Calculated properties

## 4H-SiC (P63mc) with As on 2.08% of the C sites (1.0×10²¹ cm⁻³), periodic array of neutral dopants, site beside 4 Si (hexagonal), at the undoped r2SCAN lattice, site symmetry 3m, no spin-orbit coupling
HSE06 on r²SCAN geometries results
remark: not checked against measurements; another form is close in energy, and other methods may prefer it; the Fermi level is uncertain
Fermi level relative to the conduction band minimum: 0.307 eV

## P-4m2 Si3Ge with 2.5×10²⁰ Sb atoms/cm³ occupying 2.08% of the Ge positions, long-range-ordered alloy, regularly spaced neutral dopants, constrained to the pristine r2SCAN cell, no SO coupling
LAK on r²SCAN geometries results
remark: not checked against measurements
height of the Fermi level above the conduction band bottom for rigid-band doping of the pure crystal to the same free-electron density: 0.226 eV
D(EF) for rigid bands of the pure host at matched electron density: 2.7e+21 per eV per cm³

## Ga-site-doped GaAs (F-43m) with 6.9×10²⁰ Ge atoms per cm³ (3.12% of that sublattice), periodic dopants in charge state q = 0, undoped lattice parameters from r2SCAN, w/o SOC
DFT (r2SCAN) results
remark: not checked against measurements; the sampled k-points may miss some valleys
Fermi energy measured from the bottom of the conduction band in the dopant-free host with as many added electrons and a uniform neutralizing background: 0.744 eV

## heavily fluorine-doped β-Ga2O3 (C2/m) with dopants occupying 2.78% of the oxygen sites (1.6×10²¹ atoms/cm³), ordered neutral dopants, 3 Ga neighbors (1 tetrahedral), undoped-host lattice (r2SCAN), site sym. m, w/o SOC
HSE06 on r²SCAN geometries results
remark: not checked against measurements; another form is close in energy, and other methods may prefer it
height of the Fermi level above the conduction band bottom for rigid-band doping of the pure crystal to the same free-electron density: 1.371 eV
D(EF) for rigid bands of the pure host at matched electron density: 2.2e+21 per eV per cm³

## Si (Fd-3m) substitutionally doped with 1.5×10²¹ cm⁻³ Bi (3.12 at.%), periodic dopants in charge state q = 0, undoped lattice parameters from r2SCAN, w/o SOC
LAK on r²SCAN geometries results
remark: not checked against measurements
height of the Fermi level above the conduction band bottom for rigid-band doping of the pure crystal to the same free-electron density: 0.341 eV
D(EF) for rigid bands of the pure host at matched electron density: 8.1e+21 per eV per cm³

## chlorine-doped SnO2 (space group P42/mnm) with 3.12% of the oxygen substituted (1.7×10²¹ dopant atoms/cm³), neutral dopants in a periodic supercell, undoped r2SCAN lattice parameters, C2v site symmetry, without SOC
HSE06 on r²SCAN geometries results
remark: not checked against measurements; another form is close in energy, and other methods may prefer it
Fermi level relative to the conduction band minimum: 1.633 eV

## ZnO (P63mc) with Lu on 6.25% of the Zn sites (2.6×10²¹ cm⁻³), periodic array of neutral dopants, at the undoped r2SCAN lattice, no spin-orbit coupling
LAK on r²SCAN geometries results
remark: not checked against measurements
Fermi energy measured from the bottom of the conduction band in the dopant-free host with as many added electrons and a uniform neutralizing background: 1.746 eV

## Ge-doped InGaZnO4 (R3m, 11.1% of Ga sites substituted, 1.4×10²¹ cm⁻³), crystal with separate Ga and Zn layers, neutral dopants in a periodic supercell, undoped r2SCAN lattice parameters, without SOC
DFT (r2SCAN) results
remark: not checked against measurements
height of the Fermi level above the conduction band bottom for rigid-band doping of the pure crystal to the same free-electron density: 1.338 eV
D(EF) for rigid bands of the pure host at matched electron density: 2.1e+21 per eV per cm³

## ZnO (space group P63mc) with 2.08% Al occupancy of the Zn sites (8.8×10²⁰ Al atoms per cm³), periodic dopants in charge state q = 0, undoped lattice parameters from r2SCAN, w/o SOC
DFT (r2SCAN) results
remark: not checked against measurements
height of the Fermi level above the conduction band bottom for rigid-band doping of the pure crystal to the same free-electron density: 1.060 eV
D(EF) for rigid bands of the pure host at matched electron density: 1.7e+21 per eV per cm³

## Ge-doped InGaZnO4 (R3m, 25% of Zn sites substituted, 3.1×10²¹ cm⁻³), crystal with separate Ga and Zn layers, neutral dopants in a periodic supercell, undoped r2SCAN lattice parameters, without SOC
HSE06 on r²SCAN geometries results
remark: not checked against measurements
Fermi energy measured from the bottom of the conduction band in the dopant-free host with as many added electrons and a uniform neutralizing background: 2.959 eV

## ZnO (P63mc) with Y on 6.25% of the Zn sites (2.6×10²¹ cm⁻³), periodic array of neutral dopants, at the undoped r2SCAN lattice, no spin-orbit coupling
HSE06 on r²SCAN geometries results
remark: not checked against measurements
Fermi level relative to the conduction band minimum: 1.802 eV

## InGaZnO4 (R3m) doped with hafnium to 7.7×10²⁰ atoms/cm³ (6.25% of the indium sites), crystal with Ga and Zn in separate layers, periodic array of neutral dopants, at the undoped r2SCAN lattice, site symmetry 3m, no spin-orbit coupling
TASK on r²SCAN geometries results
remark: not checked against measurements; another form is close in energy, and other methods may prefer it
Fermi energy measured from the bottom of the conduction band in the dopant-free host with as many added electrons and a uniform neutralizing background: 0.925 eV

## silicon (space group Fd-3m) substitutionally doped with bismuth to 3.9×10²⁰ atoms/cm³ (0.781 atomic percent), periodic dopants in charge state q = 0, undoped lattice parameters from r2SCAN, w/o SOC
LAK on r²SCAN geometries results
remark: not checked against measurements
height of the Fermi level above the conduction band bottom for rigid-band doping of the pure crystal to the same free-electron density: 0.158 eV
D(EF) for rigid bands of the pure host at matched electron density: 4.2e+21 per eV per cm³

## Si3Ge (P-4m2) with P on 0.694% of the Si sites (2.5×10²⁰ cm⁻³), ordered alloy, periodic array of neutral dopants, site beside 4 Si, at the undoped r2SCAN lattice, site symmetry -42m, no spin-orbit coupling
TASK on r²SCAN geometries results
remark: not checked against measurements; another form is close in energy, and other methods may prefer it; the sampled k-points may miss some valleys
Fermi level relative to the conduction band minimum: 0.299 eV

## ZnO (P63mc) at a doping level of 1.2×10²¹ cm⁻³ (2.78% substitution of Zn by Ga), periodic dopants in charge state q = 0, undoped lattice parameters from r2SCAN, w/o SOC
LAK on r²SCAN geometries results
remark: not checked against measurements
Fermi level relative to the conduction band minimum: 1.181 eV

## ZnO (P63mc) at a doping level of 1.2×10²¹ cm⁻³ (2.78% substitution of Zn by Sc), periodic dopants in charge state q = 0, undoped lattice parameters from r2SCAN, w/o SOC
LAK on r²SCAN geometries results
remark: not checked against measurements
Fermi level relative to the conduction band minimum: 1.152 eV

## Si (Fd-3m) with Sb on 0.781% of the Si sites (3.9×10²⁰ cm⁻³), periodic array of neutral dopants, at the undoped r2SCAN lattice, no spin-orbit coupling
LAK on r²SCAN geometries results
remark: not checked against measurements
height of the Fermi level above the conduction band bottom for rigid-band doping of the pure crystal to the same free-electron density: 0.158 eV
D(EF) for rigid bands of the pure host at matched electron density: 4.2e+21 per eV per cm³

## 3C-SiC (F-43m) with Bi on 0.926% of the Si sites (4.5×10²⁰ cm⁻³), periodic array of neutral dopants, at the undoped r2SCAN lattice, no spin-orbit coupling
TASK on r²SCAN geometries results
remark: not checked against measurements
Fermi energy measured from the bottom of the conduction band in the dopant-free host with as many added electrons and a uniform neutralizing background: 0.325 eV

## Si3Ge (P-4m2) doped with 7.5×10²⁰ cm⁻³ phosphorus (6.25% of the Ge sites), long-range-ordered alloy, regularly spaced neutral dopants, constrained to the pristine r2SCAN cell, no SO coupling
TASK on r²SCAN geometries results
remark: not checked against measurements; the sampled k-points may miss some valleys
Fermi level relative to the conduction band minimum: 0.472 eV

## P-4m2 Si3Ge with 2.5×10²⁰ As atoms/cm³ occupying 2.08% of the Ge positions, long-range-ordered alloy, regularly spaced neutral dopants, constrained to the pristine r2SCAN cell, no SO coupling
DFT (r2SCAN) results
remark: not checked against measurements; the sampled k-points may miss some valleys
Fermi energy measured from the bottom of the conduction band in the dopant-free host with as many added electrons and a uniform neutralizing background: 0.252 eV

## cubic In2O3 (space group Ia-3) in which Ge replaces 3.12% of the In atoms (9.5×10²⁰ cm⁻³), periodic neutral impurity centers of point group -3, first coordination shell of 6 O, pristine r2SCAN lattice vectors, non-SOC calculation
LAK on r²SCAN geometries results
remark: not checked against measurements; another form is close in energy, and other methods may prefer it
Fermi energy measured from the bottom of the conduction band in the dopant-free host with as many added electrons and a uniform neutralizing background: 1.174 eV

## InGaZnO4 (R3m) with Zr on 25% of the Ga sites (3.1×10²¹ cm⁻³), crystal with Ga and Zn in separate layers, periodic array of neutral dopants, at the undoped r2SCAN lattice, no spin-orbit coupling
HSE06 on r²SCAN geometries results
remark: not checked against measurements
Fermi energy measured from the bottom of the conduction band in the dopant-free host with as many added electrons and a uniform neutralizing background: 2.116 eV

## SnO2 (P42/mnm) with H on 2.08% of the O sites (1.1×10²¹ cm⁻³), periodic array of neutral dopants, at the undoped r2SCAN lattice, no spin-orbit coupling
TASK on r²SCAN geometries results
remark: not checked against measurements
Fermi energy measured from the bottom of the conduction band in the dopant-free host with as many added electrons and a uniform neutralizing background: 1.215 eV

## GaN (space group P63mc) with 1.39% S occupancy of the N sites (6.1×10²⁰ S atoms per cm³), periodic dopants in charge state q = 0, undoped lattice parameters from r2SCAN, w/o SOC
LAK on r²SCAN geometries results
remark: not checked against measurements
height of the Fermi level above the conduction band bottom for rigid-band doping of the pure crystal to the same free-electron density: 0.929 eV
D(EF) for rigid bands of the pure host at matched electron density: 1.3e+21 per eV per cm³

## P-4m2 Si3Ge with 7.5×10²⁰ As atoms/cm³ occupying 2.08% of the Si positions, ordered alloy, periodic array of neutral dopants, site beside 2 Si and 2 Ge, at the undoped r2SCAN lattice, site symmetry mm2, no spin-orbit coupling
TASK on r²SCAN geometries results
remark: not checked against measurements; another form is close in energy, and other methods may prefer it; the sampled k-points may miss some valleys
Fermi energy measured from the bottom of the conduction band in the dopant-free host with as many added electrons and a uniform neutralizing background: 0.466 eV

## InP:Te (F-43m, [Te] = 1.2×10²¹ cm⁻³, 6.25% of the P sublattice), neutral dopants in a periodic supercell, lattice constants fixed at the undoped r2SCAN+rVV10 values, without SOC
HSE06 on r²SCAN geometries results
remark: not checked against measurements; the sampled k-points may miss some valleys
Fermi energy measured from the bottom of the conduction band in the dopant-free host with as many added electrons and a uniform neutralizing background: 1.104 eV

## germanium (space group Fd-3m) substitutionally doped with antimony to 8.1×10²⁰ atoms/cm³ (1.85 atomic percent), neutral dopants in a periodic supercell, undoped r2SCAN lattice parameters, without SOC, CBM taken at L
LAK on r²SCAN geometries results
remark: not checked against measurements
height of the Fermi level above the conduction band bottom for rigid-band doping of the pure crystal to the same free-electron density: 0.399 eV
D(EF) for rigid bands of the pure host at matched electron density: 5.4e+21 per eV per cm³

## InGaZnO4 (R3m) with Ta on 25% of the Zn sites (3.1×10²¹ cm⁻³), crystal with Ga and Zn in separate layers, periodic array of neutral dopants, at the undoped r2SCAN lattice, site symmetry m, no spin-orbit coupling
TASK on r²SCAN geometries results
remark: not checked against measurements; another form is close in energy, and other methods may prefer it; dopant states pin the Fermi level, so the carrier count is an estimate
height of the Fermi level above the conduction band bottom for rigid-band doping of the pure crystal to the same free-electron density: 2.359 eV
D(EF) for rigid bands of the pure host at matched electron density: 4.5e+21 per eV per cm³

## Ge-site-doped SiGe (F-43m) with 7.3×10²⁰ Sb atoms per cm³ (3.12% of that sublattice), long-range-ordered alloy, regularly spaced neutral dopants, constrained to the pristine r2SCAN cell, no SO coupling
LAK on r²SCAN geometries results
remark: not checked against measurements
Fermi level relative to the conduction band minimum: 0.220 eV

## 4H-SiC (P63mc) doped with 7.6×10²⁰ cm⁻³ P (1.56% of the Si sublattice), ordered neutral k-site dopants, 4 C neighbors, undoped-host lattice (r2SCAN), site sym. 3m, w/o SOC
HSE06 on r²SCAN geometries results
remark: not checked against measurements; another form is close in energy, and other methods may prefer it
height of the Fermi level above the conduction band bottom for rigid-band doping of the pure crystal to the same free-electron density: 0.288 eV
D(EF) for rigid bands of the pure host at matched electron density: 5.6e+21 per eV per cm³

## hydrogen-doped SnO2 (space group P42/mnm) with 3.12% of the oxygen substituted (1.7×10²¹ dopant atoms/cm³), periodic dopants in charge state q = 0, undoped lattice parameters from r2SCAN, w/o SOC
DFT (r2SCAN) results
remark: not checked against measurements
height of the Fermi level above the conduction band bottom for rigid-band doping of the pure crystal to the same free-electron density: 1.580 eV
D(EF) for rigid bands of the pure host at matched electron density: 2.3e+21 per eV per cm³

## 3C-SiC (space group F-43m) with 1.56% of the C atoms replaced by P (7.6×10²⁰ cm⁻³), periodic dopants in charge state q = 0, undoped lattice parameters from r2SCAN, w/o SOC
DFT (r2SCAN) results
remark: not checked against measurements
height of the Fermi level above the conduction band bottom for rigid-band doping of the pure crystal to the same free-electron density: 0.421 eV
D(EF) for rigid bands of the pure host at matched electron density: 2.9e+21 per eV per cm³